When MoTaW12 (space group P-1, No. 2) is calculated with r²SCAN, the volume is 16.0 Å³ per atom.
When α-quartz SiO2 is calculated with MACE-MPA-0 (machine-learned potential), the energy relative to the P1 structure is -30.42 meV/atom.
When MoP2 (space group C2/m, No. 12) is calculated with SevenNet-0 (machine-learned potential), the shear modulus (Hill average) is 44.91 GPa and the Young's modulus (Hill average) is 124.1 GPa.
When zinc-blende InN (-1% uniaxial strain along [111]) is calculated with GFN1-xTB (tight binding), the energy relative to the unstrained cell is 0.498 meV/atom and the uniaxial stress, positive in tension is -0.927 GPa.
When dolomite-type MgCdC2O6 (space group R-3) (-1% biaxial strain in the (0001) plane) is calculated with GGA-PBE, the strain normal to the (0001) plane is 1.121 %.
When WTa2N3 (space group R32, No. 155) is calculated with SevenNet-l3i5 (machine-learned potential) (remark: without LO-TO splitting), the highest zone-center phonon is 523 cm⁻¹.
We ran MACE-MPA-0 (machine-learned potential) on ScZn5 (space group P6/mmm) and found that its bulk modulus is 80 GPa.
We ran HSE06@PBE on SnHfSr2O6 (space group P4/m, No. 83) (at 4 GPa) and found that its theoretical smallest direct gap is 6.000 eV.
When NbVSe4 (space group Cmmm, No. 65) is calculated with GGA-PBEsol, the density of states within about 0.2 eV of the Fermi level is 0.724 states/eV per atom, the spin polarisation near the Fermi level is 14.84 % and the largest spin moment on one atom is 0.347 μB.
We ran r²SCAN on NaBiZr2O6 (space group R3) (-1% biaxial strain in the (10-10) plane) and found that its static dielectric constant is 33.2.
We ran GGA-PBE on AgNaO (space group I4/mmm, No. 139) (+2% uniaxial strain along [001]) and found that its lowest optical phonon at the zone centre (negative if imaginary) is 54.35 cm⁻¹, its mean electronic relative permittivity is 4.419 and its long-wavelength refractive index (mean over directions) is 2.102.
When PbAu2PSb (space group Amm2, No. 38) (on the lattice of Au2GePSb) is calculated with r²SCAN, the density of states within about 0.2 eV of the Fermi level is 0.260 states/eV per atom.